Simulation summary

rVV10 run on Nb3TeCl7 (P-3m1, trigonal) finished: calculated band gap = 0.66 eV
r2SCAN meta-GGA run on ScInGaAlO6 (R3, rhombohedral) finished: hole mass (harmonic mean over directions) = 1.079 m_e, shear modulus (Hill average) = 89.08 GPa, Young's modulus (Hill average) = 222.8 GPa, highest zone-centre vibration of the computed cell = 706.5 cm⁻¹, energy of mixing from In2GaAlO6 and Sc2GaAlO6 in the R-3 structure = 5.753 meV/atom, Poisson's ratio (Hill average) = 0.251
MS0 run on Ta3Mn7FeAl (P3m1), neutral Al-on-Ta antisite (next to 3 Al, 3 Fe, 9 Mn and 1 Ta), 36-atom cell, from the pure elements (remark: doubtful: it includes the strain energy of another functional's geometry) finished: formation energy = 0.44 eV
r2SCAN meta-GGA run on InAl4PAs4 (Cm), (010) surface, 8.1 Å film finished: ionization energy = 5.62 eV
HSE06 hybrid DFT run on MoAl5 (R32) finished: calculated band gap = 0.00 eV
vdW-DF3-opt2 run on CaAuZn3 (Cmcm), (110) surface, 15.3 Å film finished: calculated band gap = 0.00 eV
MACE-MPA-0 (machine-learned potential) run on Ba2Pd4AuSn3 intermetallic (P-4m2, tetragonal) finished: formation energy = -0.67 eV/atom
HSE06 hybrid DFT run on indium gallium arsenide InGa3As4 (Pm-3m, cubic) finished: volume = 20.0 Å³/atom
r2SCAN meta-GGA run on zirconium titanium oxide ZrTiO4 (P2/c, monoclinic), Bi atom occupying a Zr lattice site, 1 in 4 finished: lattice constant a = 4.901 Å, lattice constant b = 5.400 Å, lattice constant c = 5.085 Å, mean distance from the doped site to its 8 nearest neighbours = 2.374 Å, change in volume per atom = 4.885 %
r2SCAN meta-GGA run on zinc copper molybdenum oxide ZnCuMo2O8 (P-1, triclinic) finished: largest spin moment on one atom = 0.646 μB, median energy of the optical transitions = 5.443 eV
r2SCAN meta-GGA run on Si5C3 (I-42m, tetragonal) finished: lattice constant a = 4.648 Å, lattice constant c = 9.210 Å
DSH run on yttrium scandium aluminum nitride YSc2AlN4 (Cmmm, orthorhombic) finished: calculated widest gap near the Fermi level = 1.423 eV, calculated gap between filled and empty levels = 1.423 eV